Simulation summary

[r2SCAN] wurtzite GaN (space group P63mc), Ca on Ga's site next to Mn on Ga's site, in its lowest form at each charge (remark: not checked against measurements): ε(0/+) − Ev = 0.82 eV, pressure coefficient of the (+1/0) charge transition level with respect to the valence band edge = 2 meV/GPa, pressure derivative of the (+1/0) level depth below the conduction-band minimum = 34 meV/GPa